{"formula": "HfTa2NbC4", "sg": "R3m", "xc": "PET-OMAD-S (machine-learned potential)", "remark": "without LO-TO splitting", "highest zone-center phonon frequency [cm⁻¹]": 694}
{"formula": "T′-La2CuO4", "case": "substitutional As on the O site (AsO) (6-fold site), substituted fraction x = 1/20", "xc": "DFT-PBEsol", "density of states within about 0.4 eV of the Fermi level [states/eV per atom]": 0.188}
{"formula": "BaIrSbO6", "sg": "P312, no. 149", "case": "neutral O-site vacancy (VO), 27-atom supercell, referenced to the pure elements", "xc": "BLYP", "remark": "doubtful: it includes the strain energy of another functional's geometry", "formation energy [eV]": 2.22}
{"formula": "B11 TiAu", "sg": "P4/nmm", "case": "Y substituting for Ti, 1 in 16", "xc": "DFT-r2SCAN", "substitution energy [eV]": 0.57}
{"formula": "Mg5LaAg4", "sg": "P4/mmm, no. 123", "case": "neutral interstitial Ag (Ag(i)), 40-atom supercell, referenced to the pure elements", "xc": "r2SCAN+D3(BJ)-ATM", "formation energy [eV]": 0.76}
{"formula": "Mn2Fe", "sg": "C2/m, no. 12", "case": "(100) facet, 17.3 Å thick film", "xc": "DFT-PBEsol", "mean distance to the nearest neighbour [Å]": 2.345, "distance between the film's outermost nuclei [Å]": 16.05, "shortest distance between two atoms [Å]": 2.270}
{"formula": "BaPd2PSb", "sg": "Fmmm, no. 69", "case": "substitutional S on the P site (SP), substituted fraction x = 1/6", "xc": "DFT-PBEsol", "substitution energy [eV]": -0.42}
{"formula": "Cu5AgSn2Sb2", "sg": "Pm, no. 6", "xc": "DFT-HSE06", "density of states within about 0.4 eV of the Fermi level [states/eV per atom]": 0.315, "energy of mixing from Ag3SnSb and Cu3SnSb in the P21/m structure [meV/atom]": 17.68}
{"formula": "Pt4Cu2Al9", "sg": "P-1, no. 2", "case": "neutral Cu-on-Pt antisite (CuPt) (next to 8 Al, 1 Cu and 2 Pt), 30-atom supercell, referenced to the pure elements", "xc": "DFT-PBEsol", "formation energy [eV]": 2.01}
{"formula": "Sb2SSeTe", "case": "substitutional Sn on the Sb site (SnSb) (site 4 of 6) in a sheet, substituted fraction x = 1/18", "xc": "SCAN+rVV10", "remark": "doubtful: the cells may differ in a second way, such as a distortion that only some of them made, so their differences needn't come from the stated change", "theoretical widest gap near the Fermi level [eV]": 0.402}
{"formula": "GdRu2B2", "sg": "Fddd", "case": "(010) surface, 8.9 Å film", "xc": "PET-OMat-S (machine-learned potential)", "surface energy [J/m²]": 2.13}
{"formula": "Ni4Al", "case": "(001)-oriented slab, ≈7 Å thick, Al → Ga substitution at the outermost Al sites", "xc": "DFT-PBEsol", "net magnetic moment [μB per atom]": 0.22}